Y6C3Se2S (space group C2/m) by HSE06 => calculated minimum direct band gap 0.833 eV
AuGaS2 (space group P42/m), on the lattice of AuAlS2 by HSE06 => calculated minimum direct band gap 4.157 eV
SnSiO4 (space group #65), at p = 10 GPa by DD-r²SCANH => calculated minimum direct band gap 5.947 eV
wolframite-type ScTaO4, uniaxial strain ε = -1% along [100] by HSE06 => calculated minimum direct band gap 5.792 eV
Ti2Pt2S6TeSe (space group Cm) by PBEsol0 => calculated minimum direct band gap 1.805 eV
Al3BP3As (space group #25), +0.5% equibiaxial strain in (001) by LDA => calculated minimum direct band gap 0.680 eV
MgZn2S3 (space group P3m1), +1% biaxial strain in the (0001) plane by HSE06 => calculated minimum direct band gap 3.350 eV
Rb2HgGeSe4 (space group #121), -0.5% equibiaxial strain in (100) by r2SCAN => calculated minimum direct band gap 2.086 eV
Cs3Ta2NbO9 (space group #65) by mTASK => calculated minimum direct band gap 2.572 eV
Li3NbO4 (space group #139) by HSE06 => calculated minimum direct band gap 2.714 eV
Fr3ScF6 (space group #87), lattice parameters set to Fr3LuF6 values by PBEsol => calculated minimum direct band gap 5.701 eV
GeBiF5 (space group #15) by HSE06 => calculated minimum direct band gap 4.175 eV